DFT results

crystal; space group; system; theory; remark; result
ZrS; P4/nmm, #129; point defect Mg_Zr, 1/16 substitution; DFT-HSE06; -; density of states within about 0.4 eV of the Fermi level 0.406 states/eV per atom
PtSbAs; P2_1/c, #14; -; BEEF-vdW; -; density of states within about 0.4 eV of the Fermi level 0.227 states/eV per atom
CaNiGa6; P4/mmm, #123; neutral point defect V_Ga (5-fold site), 32 atoms/cell; SG4; -; density of states within about 0.4 eV of the Fermi level 0.327 states/eV per atom
NbPdGe; P-62m, #189; neutral point defect Pd_Ge (next to 6 Nb and 3 Pd), 27 atoms/cell; DFT-HSE06; -; density of states within about 0.4 eV of the Fermi level 0.495 states/eV per atom
Nb3V8Al; P3m1; -; DFT-HSE06; -; density of states within about 0.4 eV of the Fermi level 0.801 states/eV per atom
Ca2RuIr3Si4; P-4m2, #115; point defect Sr_Ca, 1/8 substitution; DFT (LDA); -; density of states within about 0.4 eV of the Fermi level 0.462 states/eV per atom
L12 TiIr3; Pm-3m, #221; point defect Nb_Ti, 1/8 substitution; DFT-r2SCAN; -; density of states within about 0.4 eV of the Fermi level 0.666 states/eV per atom
U2PtC2; I4/mmm, #139; -; BEEF-vdW; -; "density of states within about 0.4 eV of the Fermi level 1.603 states/eV per atom; spin polarisation near the Fermi level 69.41 %; largest spin moment on one atom 1.484 μB"
Mg4RhPd2Au; R-3m, #166; neutral point defect Au_Rh, 32 atoms/cell; DFT-r2SCAN; -; density of states within about 0.4 eV of the Fermi level 0.346 states/eV per atom
Au3Cu; Pm-3m, #221; point defect Bi_Au, 1/24 substitution; DFT-r2SCAN; doubtful; density of states within about 0.4 eV of the Fermi level 0.307 states/eV per atom
Ba4Sr5Ir; I4/mmm, #139; -; r²SCAN+SOC; -; density of states within about 0.4 eV of the Fermi level 1.082 states/eV per atom
Pd3NiSi4; Pm, #6; -; optB88-vdW; -; density of states within about 0.4 eV of the Fermi level 0.295 states/eV per atom
Rh4PtAl5; P4/mmm, #123; neutral point defect V_Al (site 3 of 3), 40 atoms/cell; BLYP; -; density of states within about 0.4 eV of the Fermi level 0.297 states/eV per atom
Ta3Mo3S5NSe6; -; two-dimensional structure, pair arrangement: intermediate; DFT-r2SCAN; doubtful: the cells may differ in a second way, such as a distortion that only some of them made, so their differences needn't come from the stated change; density of states within about 0.4 eV of the Fermi level 0.419 states/eV per atom
CaRuRhC2; I-4m2, #119; -; r²SCAN-L; -; density of states within about 0.4 eV of the Fermi level 0.355 states/eV per atom
Hf2Pd3In; P-3m1, #164; -; SG4; -; density of states within about 0.4 eV of the Fermi level 0.630 states/eV per atom
Mg3Au2In; Pmc2_1, #26; -; v2-sregTM; -; density of states within about 0.4 eV of the Fermi level 0.297 states/eV per atom
Hf2TiTaN; P4/mmm, #123; neutral point defect V_Hf, 40 atoms/cell; HISS; -; density of states within about 0.4 eV of the Fermi level 0.502 states/eV per atom
CaYPd8B2; P-31m, #162; -; r²SCAN+rVV10; -; density of states within about 0.4 eV of the Fermi level 0.279 states/eV per atom
La6Rh10Pt2Ga3As9; P2, #3; widely separated impurity pair; DFT-HSE06; -; density of states within about 0.4 eV of the Fermi level 0.508 states/eV per atom
Nb8CN4; P4/mmm; -; DFT-PBEsol; -; density of states within about 0.4 eV of the Fermi level 0.584 states/eV per atom
Pd9CuIn2; P4/mmm, #123; neutral point defect Cu_In, 24 atoms/cell; DFT-HSE06; -; density of states within about 0.4 eV of the Fermi level 0.614 states/eV per atom
SrPdP; P2_13, #198; point defect Co_Pd, 1/8 substitution; DFT-PBEsol; -; density of states within about 0.4 eV of the Fermi level 0.411 states/eV per atom
Ti3AlC; C2/m, #12; point defect As_Al, 1/7 substitution; DFT-HSE06; -; density of states within about 0.4 eV of the Fermi level 0.493 states/eV per atom
PdNi2Sn4; R-3m, #166; -; DFT-HSE06; -; density of states within about 0.4 eV of the Fermi level 0.292 states/eV per atom
V2ZrCrN4; Pmmm, #47; -; DFT-HSE06; -; "density of states within about 0.4 eV of the Fermi level 0.116 states/eV per atom; spin polarisation near the Fermi level -29.68 %; shear modulus (Hill average) 189.8 GPa; Young's modulus (Hill average) 459.8 GPa; highest zone-centre vibration of the computed cell 672.5 cm⁻¹; largest spin moment on one atom 2.606 μB"
Ba2AgZn3Sb4; C222, #21; point defect Pb_Sb (site 1 of 3), 1/12 substitution; DFT-PBEsol; -; density of states within about 0.4 eV of the Fermi level 0.255 states/eV per atom
CaIrInGa2Al; Pmma, #51; point defect Na_Ca, 1/4 substitution; HISS; -; density of states within about 0.4 eV of the Fermi level 0.238 states/eV per atom
NbTi2Si2C5; P3m1, #156; neutral point defect Nb_i, 30 atoms/cell; DFT-r2SCAN; doubtful: the cells may differ in a second way, such as a distortion that only some of them made, so their differences needn't come from the stated change; density of states within about 0.4 eV of the Fermi level 0.161 states/eV per atom
In3Al3N2As4; P3m1; neutral In vacancy (next to 3 N), 36-atom cell; HSEsol; -; density of states within about 0.4 eV of the Fermi level 0.271 states/eV per atom
Fe3Co; C2/m; Cu substituting for Fe (site 2 of 3), 1 in 24; DFT-HSE06; -; "density of states within about 0.4 eV of the Fermi level 0.325 states/eV per atom; spin polarisation near the Fermi level -40.59 %; net spin moment of the cell 77.85 μB; largest spin moment on one atom 3.051 μB"
Sr2IrNi3Sn4; P-4m2, #115; point defect Co_Ni (4-fold site), 1/12 substitution; DFT-PBEsol; -; density of states within about 0.4 eV of the Fermi level 0.598 states/eV per atom